First-principles data

| Crystal | Space group | Method | Result |
|---|---|---|---|
| Hf₂Mo₄Ga₃C₃ | C2/c | DFT (r2SCAN) | ⟨q_Bader⟩(Hf) 1.71 e; ⟨q_Bader⟩(Mo) 0.80 e; ⟨q_Bader⟩(Ga) -0.54 e; ⟨q_Bader⟩(C) -1.68 e |
| BaAg2CuF6 | P21/c | r²SCAN+U | E_f -2.23 eV atom⁻¹ |
| RbK₂ScV₂O₈ | P3̄m1 | hybrid DFT (HSE06) | theoretical direct gap Eg^dir 4.81 eV; theoretical fundamental gap including spin–orbit effects 4.71 eV |
| C₂₀H₃₀Li₂N₂O₁₂ | P1̄ | r²SCAN+rVV10 | electron m* at 7° relative to [11̄0] 25 m₀ |